Computed values

scission of surface-bound CHOH into surface-bound CH and OH on Mo(111) / RPBE//rev-vdW-DF2 (remark: not checked against measurements) / reaction energy for separately adsorbed reactants and products: -1.63 eV
surface reaction HI_ads + F_ads → HF_ads + I_ads on Ru(0001) / optB88-vdW//rev-vdW-DF2 (remark: not checked against measurements) / reaction energy for separately adsorbed reactants and products: -1.54 eV